First-principles data

* BFe<sub>3</sub>Pa [Pm-3m]: DFT-r2SCAN magnetic moment 0.38 μB/atom
* Cr<sub>3</sub>O<sub>24</sub>S<sub>6</sub>Zn [R3]: r2SCAN+U magnetic moment 0.24 μB/atom
* copper magnesium rhodium oxide (CuMgRhO₄) [Imma, orthorhombic]: r2SCAN+U magnetic moment 0.00 μB/atom
* Ca<sub>2</sub>Mo<sub>3</sub>O<sub>8</sub> [P6<sub>3</sub>mc]: r2SCAN+U magnetic moment 0.00 μB/atom
* GdIn<sub>2</sub>Pd [Cmcm]: DFT-r2SCAN magnetic moment 1.85 μB/atom
* RbOsOBr₄ [C2/m, monoclinic]: r2SCAN+rVV10 magnetic moment 0.00 μB/atom
* BFe<sub>2</sub>La<sub>2</sub>Si<sub>2</sub> [C2/m]: DFT-r2SCAN magnetic moment 0.00 μB/atom
* Cr<sub>3</sub>Na<sub>3</sub>NiS<sub>8</sub> [R-3m]: DFT-r2SCAN magnetic moment 0.00 μB/atom
* Co<sub>2</sub>O<sub>3</sub> [Pbcn]: r2SCAN+U magnetic moment 0.00 μB/atom
* Li<sub>2</sub>MnS<sub>6</sub>Ti<sub>2</sub> [C2/m]: DFT-r2SCAN magnetic moment 0.45 μB/atom
* CMgNi<sub>2</sub>Rh [P4/mmm]: DFT-r2SCAN magnetic moment 0.00 μB/atom
* Li3MgNi3O8 [P1]: r2SCAN+U magnetic moment 0.07 μB/atom
* La2CrC2 [P42/mnm]: DFT-r2SCAN magnetic moment 0.18 μB/atom
* ITcTh [R-3m]: r2SCAN+rVV10 magnetic moment 0.00 μB/atom
* BiCrHfO<sub>6</sub> [P4<sub>2</sub>nm]: r2SCAN+U magnetic moment 0.00 μB/atom
* O<sub>9</sub>V<sub>4</sub> [Cmmm]: r2SCAN+U magnetic moment 0.15 μB/atom
* Ag<sub>2</sub>F<sub>6</sub>La [C2/m]: DFT-r2SCAN magnetic moment 0.11 μB/atom
* AgF<sub>3</sub>Ni [Pnma]: r2SCAN+U magnetic moment 0.00 μB/atom
* Ce<sub>2</sub>CuMnS<sub>5</sub> [Cmc2<sub>1</sub>]: DFT-r2SCAN magnetic moment 0.67 μB/atom
* AsCu<sub>2</sub>MnO<sub>6</sub> [P1]: r2SCAN+U magnetic moment 0.40 μB/atom
* Ag<sub>4</sub>F<sub>12</sub>Hg<sub>3</sub>K [Im-3]: DFT-r2SCAN magnetic moment 0.05 μB/atom
* LaO<sub>5</sub>Pu [C2/c]: DFT-r2SCAN magnetic moment 0.00 μB/atom
* CoIr<sub>2</sub>Sc<sub>4</sub> [R-3m]: DFT-r2SCAN magnetic moment 0.00 μB/atom
* CeCrSbO₆ [P3̄1c, trigonal]: r2SCAN+U magnetic moment 0.00 μB/atom
* FeKPuS<sub>3</sub> [P2<sub>1</sub>/m]: r2SCAN+rVV10 magnetic moment 0.00 μB/atom
* Pd<sub>14</sub>Te [P-1]: DFT-r2SCAN magnetic moment 0.22 μB/atom
* NiRh2S2 [Ibam]: DFT-r2SCAN magnetic moment 0.00 μB/atom
* Mn<sub>3</sub>Si<sub>5</sub>U<sub>2</sub> [P4/mnc]: DFT-r2SCAN magnetic moment 0.00 μB/atom
* CaCl<sub>6</sub>LiPu [P-31c]: r2SCAN+rVV10 magnetic moment 0.56 μB/atom
* Ga<sub>2</sub>Ni<sub>15</sub>Y<sub>2</sub> [R-3m]: DFT-r2SCAN magnetic moment 0.32 μB/atom
* Br<sub>4</sub>CuKRb [P2<sub>1</sub>/m]: r2SCAN+rVV10 magnetic moment 0.00 μB/atom
* MnCo2AuN [P4/mmm]: DFT-r2SCAN magnetic moment 1.38 μB/atom